Calculated properties

Crystal & System & Method & Remark & Reaction energy of ligand uptake [eV] \\
\hline
HfF4(100) with one added HfF4 unit & reaction HfCl2* + F* + HCl(g) → HfCl3* + HF(g) at the added Hf atom (originally bonded to 6 F), 1.52 nm² cell & rev-vdW-DF2//r2SCAN+rVV10 & not checked against measurements & 0.15 \\
amorphous form of HfOF2 & reaction Hf(CH3)2* + F* + Al(CH3)3(g) → Hf(CH3)3* + AlF(CH3)2(g) at a top Hf atom (originally bonded to 6 F), 1.39 nm² supercell & r2SCAN+rVV10 & not checked against measurements; one site of one small amorphous model & 0.50 \\
fluorinated m-HfO2(-111), F areal density 18.3 × 10¹⁴ cm⁻² & reaction Hf(PMe3)* + PMe3(g) → Hf(PMe3)2* at a top Hf atom (originally bonded to already come out onto the surface, 6.3 Å from its site, and has 6 F), rebuilt surface, 1.31 nm² simulation cell & HSE06-D3(BJ)//r2SCAN+rVV10 & not checked against measurements; a state may be metastable; the surface has many rebuilt forms, and lower ones may exist; the surface is metastable, as it has a lower form & -1.49 \\
Cl-terminated m-HfO2(-111) (9.2 Cl nm⁻²) & reaction Hf(Me2amd)2* + Cl* + H(Me2amd)(g) → Hf(Me2amd)3* + HCl(g) (Me2amd = N,N'-dimethylacetamidinate) at a top Hf atom (originally bonded to 4 O and 3 Cl), 1.31 nm² supercell & rev-vdW-DF2//r2SCAN+rVV10 & not checked against measurements; includes the strain of a crowded layer; may include a rearrangement of the surface & 0.32 \\